{"compound": "Si: the Si(001) surface with 1 Al, 2 O and 1 H added, structure f398f0", "method": "r²SCAN", "energy relative to the starting structure [eV]": -1.70}
{"compound": "RaBaPt2P2", "space_group": "P21", "system": "(100) facet", "method": "r²SCAN", "E_vac − E_F [eV]": 2.43}
{"compound": "Yb4Sb2O", "space_group": "I4/mmm", "method": "r²SCAN+rVV10", "net magnetic moment μ [μ_B/atom]": 0.00}
{"compound": "Cs2PdBr4", "space_group": "P4/mmm", "method": "an optimally tuned hybrid with spin-orbit coupling", "theoretical energy band gap [eV]": 4.56}